Simulation summary

Al on Zn's site with added H near the interface of amorphous HfO2 on amorphous InGaZn4O7, 6.8 Å into the amorphous InGaZn4O7 from interface 1
functional: r²SCAN
remark: one site in one model; not checked against measurements
binding energy (positive if bound) relative to interstitial H 5.8 Å into the amorphous InGaZn4O7 (Fermi level at the VBM of amorphous InGaZn4O7): -0.10 eV
binding energy (positive if bound) relative to interstitial H 5.8 Å into the amorphous InGaZn4O7 (Fermi level at mid-gap of amorphous InGaZn4O7): -0.10 eV
binding energy (positive if bound) relative to interstitial H 5.8 Å into the amorphous InGaZn4O7 (Fermi level at the CBM of amorphous InGaZn4O7): -0.10 eV